First-principles data

r2SCAN predicts that Sc6GaSb2 [No. 189] has a shear modulus μ of 43.5 GPa, an elastic modulus (E) of 110 GPa, a Poisson's coefficient ν of 0.26, a density ρ of 4.70 g/cm³, a B of 75.5 GPa and a universal anisotropy of 0.04.

r²SCAN+rVV10 shifted to the HSE06 gap gives Rb2Sc2As2O [No. 139] a calculated optical absorption onset relative to E_g of 0.11 eV, a photon energy at which the direct absorption coefficient reaches 10 μm⁻¹ of 2.17 eV, an α_dir(589 nm) of 6.3 per μm and an ideal solar cell efficiency for a 0.5 μm thick absorber with direct absorption only of 21.5 %.

r2SCAN predicts that CsSn2(AsO4)3 [No. 167] has a shear modulus μ of 44.1 GPa, an elastic modulus (E) of 115 GPa, a Poisson's coefficient ν of 0.31, a density ρ of 4.69 g/cm³, a B of 96.3 GPa and a universal anisotropy of 0.68.

r²SCAN+rVV10 gives Zr2NbTe6 [No. 12] a compression modulus of 28 GPa.

r2SCAN gives SrCuAl [No. 12] a Drude plasma frequency of 3.68 eV, a v_F,rms of 5.09 ×10⁵ m/s, an interconnect figure of merit ρλ of 20.0 ×10⁻¹⁶ Ω m², a minimum plasma frequency of 2.71 eV, an ω_p,max of 4.27 eV and a product of bulk resistivity and mean free path (ρ_0λ) along the optimal axis of 15.4 ×10⁻¹⁶ Ω m².

r²SCAN+rVV10 shifted to the HSE06 gap predicts that SrTb2Se4 [No. 62] has a n_∞ of 2.51, an ion-clamped dielectric constant of 6.31, a refractive index at 589 nm of 2.71, a long-wavelength birefringence of 0.057, an optical anisotropy Δn (589 nm) of 0.078 and a photon energy at which the direct absorption coefficient reaches 1 μm⁻¹ of 2.83 eV.

r2SCAN gives TiSb(PO4)3 [No. 161] an average volume of titanium atoms by Bader partitioning of 6.7 Å3, an average volume of antimony atoms by Bader partitioning of 8.3 Å3, an average volume of phosphorus atoms by Bader partitioning of 2.8 Å3 and an average volume of oxygen atoms by Bader partitioning of 16.1 Å3.

r2SCAN gives La2RhIrAl4 [Amm2] an Ir 5d electron count per atom (filled states) of 8.1, a centre of gravity of the occupied Ir 5d states with respect to the Fermi energy of -3.09 eV, an Al 3p electron count per atom (filled states) of 2.0 and a centre of gravity of the occupied Al 3p states with respect to the Fermi energy of -2.94 eV.